DFT results

BaMg2AgGa (I4mm) by r2SCAN => C33 47.10 GPa, C44 18.05 GPa, VRH Poisson's ratio 0.345, polycrystalline longitudinal sound velocity 3.534 km/s, transverse sound velocity v_t of the polycrystalline aggregate 1.721 km/s, θ_D from elastic constants 193.6 K
CaNi4Si2 (I4/mcm) by PBEsol => C33 292.5 GPa, C44 36.38 GPa, VRH Poisson's ratio 0.364, polycrystalline longitudinal sound velocity 6.043 km/s, transverse sound velocity v_t of the polycrystalline aggregate 2.791 km/s, θ_D from elastic constants 396.0 K
Ag2Cr2TiSe6 (P-31m) by PBEsol => C33 90.42 GPa, C44 13.31 GPa, largest atomic spin magnetic moment 2.846 Bohr magnetons, VRH Poisson's ratio 0.376, polycrystalline longitudinal sound velocity 3.896 km/s, transverse sound velocity v_t of the polycrystalline aggregate 1.737 km/s
Rh2Ni2AsP (P4mm) by r2SCAN => C33 403.2 GPa, C44 78.93 GPa, VRH Poisson's ratio 0.336, polycrystalline longitudinal sound velocity 5.859 km/s, transverse sound velocity v_t of the polycrystalline aggregate 2.910 km/s, θ_D from elastic constants 419.2 K
Co2PdAl3 (P4/mmm) by PBEsol => C33 237.3 GPa, C44 118.2 GPa, VRH Poisson's ratio 0.278, polycrystalline longitudinal sound velocity 6.727 km/s, transverse sound velocity v_t of the polycrystalline aggregate 3.731 km/s, θ_D from elastic constants 537.2 K
ScPtAg (P4/nmm) by PBEsol => C33 207.4 GPa, C44 45.65 GPa, VRH Poisson's ratio 0.380
Ti3TaNb2Ru6 (P-3m1) by PBEsol => C33 365.4 GPa, C44 66.18 GPa, VRH Poisson's ratio 0.364, polycrystalline longitudinal sound velocity 5.761 km/s, transverse sound velocity v_t of the polycrystalline aggregate 2.663 km/s, θ_D from elastic constants 363.5 K
Hf2PtNiSi2 (R3m) by r2SCAN => C33 292.8 GPa, C44 79.83 GPa, VRH Poisson's ratio 0.291, polycrystalline longitudinal sound velocity 5.087 km/s, transverse sound velocity v_t of the polycrystalline aggregate 2.760 km/s, θ_D from elastic constants 354.4 K
La4AsTe3 (R-3m) by PBEsol => C33 82.95 GPa, C44 54.11 GPa, VRH Poisson's ratio 0.296, polycrystalline longitudinal sound velocity 3.951 km/s, transverse sound velocity v_t of the polycrystalline aggregate 2.127 km/s, θ_D from elastic constants 223.7 K
tetragonal diplatinum silicide by HSE06 => C33 292.8 GPa, C44 68.70 GPa, VRH Poisson's ratio 0.340, polycrystalline longitudinal sound velocity 4.750 km/s, transverse sound velocity v_t of the polycrystalline aggregate 2.340 km/s, θ_D from elastic constants 315.0 K
BaRuP (P4/nmm) by vdW-DF2 => C33 38.52 GPa, C44 6.46 GPa, VRH Poisson's ratio 0.272
V3CoNi2 (P4/mmm) by PBEsol => C33 377.8 GPa, C44 139.9 GPa, VRH Poisson's ratio 0.337, polycrystalline longitudinal sound velocity 6.589 km/s, transverse sound velocity v_t of the polycrystalline aggregate 3.270 km/s, θ_D from elastic constants 485.9 K
Ru3Ir2NiAl2 (P4/mmm) by PBEsol => C33 328.9 GPa, C44 192.4 GPa, VRH Poisson's ratio 0.255, polycrystalline longitudinal sound velocity 6.088 km/s, transverse sound velocity v_t of the polycrystalline aggregate 3.493 km/s, θ_D from elastic constants 490.1 K
Sc2AlN3 (I4/mmm) by r2SCAN => C33 408.1 GPa, C44 196.2 GPa, VRH Poisson's ratio 0.191, polycrystalline longitudinal sound velocity 10.31 km/s, transverse sound velocity v_t of the polycrystalline aggregate 6.376 km/s, θ_D from elastic constants 956.4 K
Ta3W2Mo (P4/mmm) by PBEsol => C33 386.2 GPa, C44 68.77 GPa, VRH Poisson's ratio 0.359, polycrystalline longitudinal sound velocity 4.653 km/s, transverse sound velocity v_t of the polycrystalline aggregate 2.184 km/s, θ_D from elastic constants 287.8 K
ScRhAs (P-62m) by PBEsol => C33 226.2 GPa, C44 75.71 GPa, VRH Poisson's ratio 0.314, polycrystalline longitudinal sound velocity 5.741 km/s, transverse sound velocity v_t of the polycrystalline aggregate 2.988 km/s, θ_D from elastic constants 395.3 K
In3SeF7 (P3m1) by rVV10 => C33 14.55 GPa, C44 1.44 GPa, VRH Poisson's ratio 0.307
NbPt8 (I4/mmm) by PBEsol => C33 382.0 GPa, C44 125.4 GPa, VRH Poisson's ratio 0.343, polycrystalline longitudinal sound velocity 4.550 km/s, transverse sound velocity v_t of the polycrystalline aggregate 2.223 km/s, θ_D from elastic constants 300.4 K
YRu2GeSi (I4mm) by PBEsol => C33 229.7 GPa, C44 67.22 GPa, VRH Poisson's ratio 0.298, polycrystalline longitudinal sound velocity 5.701 km/s, transverse sound velocity v_t of the polycrystalline aggregate 3.058 km/s, θ_D from elastic constants 397.2 K
Rh4NiSi2 (R-3m) by PBEsol => C33 371.2 GPa, C44 101.6 GPa, VRH Poisson's ratio 0.326, polycrystalline longitudinal sound velocity 6.198 km/s, transverse sound velocity v_t of the polycrystalline aggregate 3.148 km/s, θ_D from elastic constants 445.4 K
Ga7P2As3Sb2 (R3m) by PBEsol => C33 135.6 GPa, C44 35.03 GPa, VRH Poisson's ratio 0.256, Vickers hardness predicted by an empirical model 5.750 GPa
CuCd2AlSe4 (I-4) by r2SCAN => C33 74.95 GPa, C44 30.41 GPa, VRH Poisson's ratio 0.341, polycrystalline longitudinal sound velocity 4.128 km/s, transverse sound velocity v_t of the polycrystalline aggregate 2.030 km/s, θ_D from elastic constants 232.1 K
Pt6Zn8Al (R-3) by PBEsol => C33 265.5 GPa, C44 20.85 GPa, VRH Poisson's ratio 0.395, polycrystalline longitudinal sound velocity 4.004 km/s, transverse sound velocity v_t of the polycrystalline aggregate 1.666 km/s, θ_D from elastic constants 223.4 K
Nb4WSi3 (I4/mcm) by PBEsol => C33 399.8 GPa, C44 95.63 GPa, VRH Poisson's ratio 0.270, polycrystalline longitudinal sound velocity 6.654 km/s, transverse sound velocity v_t of the polycrystalline aggregate 3.736 km/s, θ_D from elastic constants 497.6 K
Pd3Te (I-4) by PBEsol => C33 183.1 GPa, C44 4.60 GPa, VRH Poisson's ratio 0.468, polycrystalline longitudinal sound velocity 3.883 km/s, transverse sound velocity v_t of the polycrystalline aggregate 0.954 km/s, θ_D from elastic constants 126.4 K
Ru3PtGeSi3 (P4mm) by PBEsol => C33 342.1 GPa, C44 83.00 GPa, VRH Poisson's ratio 0.344, polycrystalline longitudinal sound velocity 5.899 km/s, transverse sound velocity v_t of the polycrystalline aggregate 2.879 km/s, θ_D from elastic constants 408.8 K
Pt4Cu (R-3m) by PBEsol => C33 375.1 GPa, C44 44.24 GPa, VRH Poisson's ratio 0.374, polycrystalline longitudinal sound velocity 4.319 km/s, transverse sound velocity v_t of the polycrystalline aggregate 1.940 km/s, θ_D from elastic constants 267.9 K
HfZr3Pd2 (P4mm) by r2SCAN => C33 157.1 GPa, C44 66.34 GPa, VRH Poisson's ratio 0.323, polycrystalline longitudinal sound velocity 4.692 km/s, transverse sound velocity v_t of the polycrystalline aggregate 2.401 km/s, θ_D from elastic constants 295.8 K
Sc5CN4 (I4/m) by PBEsol => C33 392.5 GPa, C44 140.0 GPa, VRH Poisson's ratio 0.219, polycrystalline longitudinal sound velocity 9.516 km/s, transverse sound velocity v_t of the polycrystalline aggregate 5.707 km/s, θ_D from elastic constants 835.6 K
MgIrSn (P4/nmm) by PBEsol => C33 168.9 GPa, C44 11.42 GPa, VRH Poisson's ratio 0.345
Sc4Zr5 (I4/mmm) by PBEsol => C33 103.2 GPa, C44 50.87 GPa, VRH Poisson's ratio 0.301, polycrystalline longitudinal sound velocity 4.830 km/s, transverse sound velocity v_t of the polycrystalline aggregate 2.577 km/s, θ_D from elastic constants 303.1 K
Pt3Pd3Ge2Si (P-6) by PBEsol => C33 207.0 GPa, C44 83.85 GPa, VRH Poisson's ratio 0.389